Calculated properties

## CoMo<sub>5</sub>Ti<sub>2</sub> (Pmmm, no. 47), +3% strain along [100], no Poisson relaxation
HSEsol results
DOS within ~0.2 eV of E<sub>F</sub>: 0.561 states/eV per atom
degree of spin polarisation around E<sub>F</sub>: 20.25 %
highest spin moment of any atom: 1.831 μB

## ordered K<sub>0.25</sub>Rb<sub>0.75</sub>I (Cmmm, no. 65)
LDA results
computed energy gap: 3.76 eV

## Ga5Al3Se5S3 (P3m1), at 1.5 GPa
PET-OMat-S+D3(BJ) (machine-learned potential) results
volume per atom: 22.3 Å³ per atom

## AgCN (silver(I) cyanide) (R3m, no. 160)
evGW0@r²SCAN results
computed direct gap E<sub>g</sub>,dir: 6.548 eV